{"formula": "orthorhombic cesium lead tribromide", "xc": "r2SCAN", "cohesive energy [eV per atom]": 2.99}
{"formula": "dolomite CaMg(CO3)2", "sg": "R-3", "xc": "PBE0", "theoretical band gap [eV]": 8.01}